First-principles data

Crystal  System  Theory  Remark  Result
silicon  (B(Si) + C(i)) complex, charge +1, C3v symmetry, local vibrational mode: the 2nd highest of 2  r²SCAN  the structure may be metastable in r2SCAN  share of the mode's kinetic energy (on the defect's C) 0.41; share of the mode's kinetic energy (on a Si 1.91 Å from the defect's B) 0.37; share of the mode's kinetic energy (on the defect's B) 0.19; angle of the motion from a ⟨111⟩ direction (for the defect's C) 2 degrees
isolated Sc⁰–Cu⁰ atom pair  lowest state identified, spin-unrestricted SCF  scalar-relativistic r²SCAN  spin-contaminated, so the true ground state's may differ  net number of unpaired spins (0.35 Å apart) 0.00
the reaction Co(EtCp)2(g) + Al(C2H5)3(g) → CoAl(s) + 2 cyclo[C(CHCH3)CHCHCHCH](g) + 2 C2H4(g) + C2H6(g) + 3/2 H2(g)  -  RPBE//rev-vdW-DF2  this method missed its lab check, putting depositions too far uphill  electronic reaction energy 1.10 eV; reaction free energy with each gas at 1 bar (200 °C) -2.27 eV; reaction free energy with each gas at 1 bar (300 °C) -2.87 eV; reaction free energy with each gas at 1 bar (400 °C) -3.47 eV
germanium  Ti(Ge) center, ground-state configuration in each charge state  HSE  -  change in formation energy at a hydrostatic volume change of -1.5% (charge -1, Fermi level at the valence band top) 67 meV; change in formation energy at a hydrostatic volume change of +1.5% (charge -1, Fermi level at the valence band top) -66 meV; change in formation energy at -2% biaxial strain in the (001) plane in the most favourable orientation (charge -1, Fermi level at the valence band top) -71 meV; change in formation energy at +2% biaxial strain in the (001) plane in the most favourable orientation (charge -1, Fermi level at the valence band top) -352 meV; change in formation energy at -1% strain under uniaxial stress along [110] in the most favourable orientation (charge -1, Fermi level at the valence band top) -58 meV; change in formation energy at +1% strain under uniaxial stress along [110] in the most favourable orientation (charge -1, Fermi level at the valence band top) -83 meV
F occupying the oxygen site in underdense a-InGaZnO4 (ρ = 5.53 g cm⁻³)  where the host O had bonds of 1.90, 2.02, 2.11 and 2.12 Å to Ga, Zn, In and Zn, respectively  HSE  a learned potential made the glass; not checked against measurements; one site in one model; the ion has left its site, so it's more like an interstitial near a neutral vacancy; includes a lasting rearrangement of the glass  transition level below conduction band (+1/-1) -0.38 eV
(101)-oriented alpha-cristobalite SiO2 with 4.9 Q3 Si-OH surface sites per nm²  band of the O-H stretch of hydrogen-bonded OH bonded to Mo and Si (one mode per cell) at the reacting site after the step Mo(CO)6 → Mo(CO)5* + CO, simulation cell of 1.6 nm²  r²SCAN+rVV10  the product may have lower forms  mean length of the stretching bonds 0.977 Å; Cartesian force constant between the bond's two atoms (along the bond) 43.2 eV/Å²; hydrogen-bond length from H to O 2.07 Å
gas-phase dissociative ionization e⁻ + MoO2EtCl → MoO2Cl⁺ + C2H5 + 2 e⁻  -  ωB97M-V//ωB97X-D3(BJ)  not checked against measurements  thermochemical threshold energy at 0 K 12.22 eV
CH3 on Al/Ni-terminated NiAl(110) with preadsorbed Cp (2.4 nm⁻²)  A = 1.64 nm²  r²SCAN+rVV10//rev-vdW-DF2  the same calculation in rev-vdW-DF2 missed its lab check on clean surfaces; the search may have missed a lower arrangement of the layer; the clean surface's cell may differ in width  change in adsorption energy from the clean surface (positive if weaker) 0.17 eV
the gas-phase ion-pair formation e⁻ + n-C4H10 → nPr⁺ (rearranged) + CH3⁻ + e⁻  parent molecule: butane  ωB97M-V//ωB97X-D3(BJ)  not checked against measurements  thermochemical threshold energy at 0 K 10.81 eV
process HF + Si(OH)3(CH2SiH3) → SiH3(CH3) + SiF(OH)3 in the aqueous phase  non-ionized species at 1 mol·L⁻¹ in pure water, solvent not modeled explicitly  r²SCAN-D4/SMD//B3LYP-D4  checked against only a few measurements; the continuum hydrates HF too weakly  Gibbs energy of reaction at 25 °C -136.6 kJ/mol
non-crystalline Al2O3 with 7.2 surface OH groups per square nanometer  reaction C3H9OSi* + H* → C3H10OSi at a full inhibitor layer of (dimethylamino)trimethylsilane (bound by SiMe3(NMe2) + H* → SiC3H9* + C2H7N; 2.7 per nm²), supercell area of 1.11 nm²  transition-state theory on rev-vdW-DF2//r²SCAN+rVV10  r2SCAN+rVV10 missed its lab check on layers' densities and losses; one patch of a glass that a learned potential made; the slab has a lower form  Arrhenius activation energy of the forward reaction (250 °C) 0.41 eV; log10 of the rate constant of the forward reaction in s⁻¹ (250 °C) 8.9; Arrhenius activation energy of desorption of the gaseous product (250 °C) 1.06 eV; log10 of the rate constant of desorption of the gaseous product in s⁻¹ (250 °C) 8.9
unsupported 4-cation-layer (001) slab cleaved from ferroelectric o-Hf0.5Zr0.5O2 (Pca21)  P ∥ c, alternating Hf/Zr planes, 1 × (OH⁻ on the P+ face, H⁺ on the P− face) adsorbed per 26 Å²  r²SCAN on r²SCAN+rVV10 geometries  not checked against measurements  surface energy (mean of both faces, relative to the crystal and free H2O at 0 K) 1.3 J/m2; energy relative to the bulk monoclinic (P21/c) phase and free H2O at 0 K 577.4 meV per cation; energy of the crystal that it was cut from relative to the bulk monoclinic (P21/c) phase 55.3 meV per cation
gas-phase reaction B(NEtMe)3 + H2S → B(NEtMe)2(SH) + HNEtMe  -  CCSD(T)//PBE0-D3(BJ)  not checked against measurements; the barrier from the reactants' complex may be much higher  activation enthalpy at 298 K (one step, from separated reactants) 72.6 kJ/mol
the aqueous oxidation of the Ge-Sn bond of GeH3-SnH3 (a cluster model of GeSn) by HO2⁻  3 further explicit waters, etchant at 1 mol/L, one-step oxidation  ωB97M-V/SMD//B3LYP-D4  this method missed its lab check  gas-phase electronic part of the Gibbs energy barrier at 25 °C -8.5 kJ/mol; continuum solvation part of the Gibbs energy barrier at 25 °C 64.2 kJ/mol; zero-point part of the Gibbs energy barrier at 25 °C 3.2 kJ/mol; thermal enthalpy part of the Gibbs energy barrier at 25 °C 1.2 kJ/mol; entropic (-TΔS) part of the Gibbs energy barrier at 25 °C 47.5 kJ/mol
gaseous NbF  name: niobium monofluoride  PBE0-D3(BJ)//ωB97X-D3(BJ)  the triplet is spin-contaminated, so the true gap may differ much  electronic energy of the triplet relative to the quintet 0.69 eV
perovskite (SrTiO3)_4 cell with Gd occupying 2 of the Sr positions and 1 more left vacant  min-energy config. found, stress = 0, SG Pm  r²SCAN+rVV10  not checked against measurements  effective coordination number of Sr 8.9; largest displacement of Sr from its ideal site 0.09 Å; mean bond length of Ti 1.940 Å; shortest bond of Ti 1.815 Å; effective coordination number of Ti 5.6; largest displacement of Ti from its ideal site 0.16 Å